Simulation summary

Task: estimate the PBE+D3(BJ) result for the (110) surface of CaHF (F-43m) (5.7 Å film).
Answer: surface energy γ 0.79 J/m²

Q: What does GGA-PBE give for a (10-10) slab of wurtzite cadmium(II) oxide (12.4 Å thick film)?
A: The E_vac − E_CBM is 5.15 eV.

Q: What does SevenNet-0+D3(BJ) (machine-learned potential) give for a two-dimensional crystal of rhombohedral GaS (gallium(II) sulfide) (R-3m) (3-layer)?
A: The cleavage energy is 0.29 J/m².

Task: estimate the PET-OMat-S (machine-learned potential) result for tetragonal Sr2CoMnO5 (P4/mmm).
Answer: volume 13.0 Å³ per atom

Task: estimate the optB88-vdW result for monoclinic LaYO3 (lanthanum yttrium oxide) (C2/m).
Answer: volume 15.2 Å³ per atom

Q: What does PW91 give for N substituting for O in La2O3 (P6/mmm) (1 in 18) (remark: doubtful: it includes the strain energy of another functional's geometry)?
A: The substitutional energy is 5.00 eV.

Q: What does GGA-PBEsol give for In substituting for Re in HgReO3 (Pm-3m) (1 in 8)?
A: The density of electronic states g(E) within roughly 0.4 eV on either side of the Fermi level is 0.513 states/eV per atom.

Task: estimate the GGA-PBE result for a two-dimensional crystal of InSbTe3 (remark: doubtful).
Answer: workfunction 4.99 eV

Task: estimate the revPBE result for the (100) surface of SrFe2O3 (Cmmm) (3.8 Å film).
Answer: workfunction 2.78 eV

Q: What does GGA-PBEsol give for a (0 0 1) slab of tetragonal TiGeO4 (I41/a) (10.2 Å thick film) (remark: doubtful: the cells may differ in a second way, such as a distortion that only some of them made, so their differences needn't come from the stated change)?
A: The surface energy γ is 0.40 J/m².

Task: estimate the SCAN result for Sb substituting for Bi in YPtBi (F-43m) (1 in 8) (remark: doubtful: it includes the strain energy of another functional's geometry).
Answer: substitutional energy -0.58 eV

Q: What does MACE-MPA-0 (machine-learned potential) give for Cl substituting for N (Cl_N) (next to 2 Hf and 4 Zr) in tetragonal ordered Hf0.2Zr0.8N (I4/m) (substituted fraction x = 1/20)?
A: The substitutional energy is 4.03 eV.

Task: estimate the r²SCAN result for a (0 1 0) slab of orthorhombic TaNb2CN2 (Imm2) (6.6 Å thick film).
Answer: workfunction 2.99 eV

Q: What does PET-OMAD-S (machine-learned potential) give for a (1 0 0) slab of tetragonal Li3In (I4/mmm) (4.2 Å thick film)?
A: The surface energy γ is 0.62 J/m².

Q: What does GGA-PBEsol give for a neutral native N interstitial (N_i) in hexagonal TaNb2N3 (P-6m2) (24-site supercell) (remark: doubtful)?
A: The density of electronic states g(E) within roughly 0.4 eV on either side of the Fermi level is 0.208 states/eV per atom.

Q: What does GGA-PBE give for a neutral P-site vacancy (V_P) (site 2 of 3) in triclinic Ga5AlP3As3 (P1) (relative to the pure elements, supercell of 36 atoms) (remark: doubtful: it includes the strain energy of another functional's geometry)?
A: The formation energy is 3.00 eV.

Q: What does r2SCAN+rVV10 give for a neutral Te-site vacancy (V_Te) (next to 3 Sb and 3 Sc) in rhombohedral ScGeSbTe4 (R3m) (28-site supercell) (remark: doubtful)?
A: The density of electronic states g(E) within roughly 0.4 eV on either side of the Fermi level is 0.239 states/eV per atom.

Task: estimate the GGA-PBEsol result for a (1 1 0) slab of tetragonal Hf2CN (P4/mmm) (9.1 Å thick film).
Answer: workfunction 3.05 eV

Task: estimate the LDA result for monoclinic ordered Sn0.125Ge0.875Se0.625Te0.125S0.25 (Pm).
Answer: calculated electronic band gap 0.56 eV

Q: What does LDA give for a two-dimensional crystal of hexagonal BiTeCl (bismuth telluride chloride) (P63mc) (layer number N = 1) (remark: doubtful)?
A: The E_vac − E_CBM is 5.34 eV.

Task: estimate the GGA-PBEsol result for trigonal ZrTa5C6 (P-3m1).
Answer: density of electronic states g(E) within roughly 0.4 eV on either side of the Fermi level 0.302 states/eV per atom

Q: What does vdW-DF-cx give for the (11-20) surface of CaMgS2 (R-3m) (7.7 Å film)?
A: The ionization energy is 4.85 eV.

Q: What does GGA-PBE give for a (0 1 0) slab of orthorhombic ordered W0.5Mo0.5GeSi (Cmmm) (4.0 Å thick film)?
A: The density of electronic states g(E) within roughly 0.2 eV on either side of the Fermi level is 1.128 states/eV per atom.

Task: estimate the MS2 result for a two-dimensional crystal of CdCl2-type cobalt(II) chloride (R-3m) (layer number N = 1).
Answer: ionization energy 6.93 eV